{"compound": "clean Mo(110) vs. β-Si3N4(0001) bearing 6.0 OH/nm² and 6.0 NH/nm²", "system": "initial uptake of MoO2Cl2 after the inhibitor bis(dimethylamino)dimethylsilane (100 Pa; a full layer wherever it stays), precursor at 10 Pa", "method": "transition-state theory on r2SCAN+rVV10 (no better than guessing on published processes)", "remark": "this method missed its lab check on sticking probabilities; first steps on ideal surfaces, not a film's selectivity; the slab has a lower form; this approach missed its lab check on selectivity; uptake on Mo(110) is rough; uptake on hydroxylated Si3N4 may be too high", "log10(rate on Mo(110) / rate on hydroxylated Si3N4) at 250 °C": 15.0, "log10(rate on Mo(110) / rate on hydroxylated Si3N4) at 400 °C": 12.9, "log10(rate on Mo(110) / rate on hydroxylated Si3N4) at 550 °C": 11.5}